First-principles data

NaMg2InSe2S2 [Fmm2]
functional: r2SCAN+D3(BJ)
remark: doubtful: it includes the strain energy of another functional's geometry
E_f: -1.3 eV atom⁻¹